Computed values

compound  symmetry  case  method  vacuum work function [eV]
Ca-Zr-Ir-Al compound CaZrIr2Al  #119  (100) slab, 8.4 Å thick  r2SCAN+SOC  3.6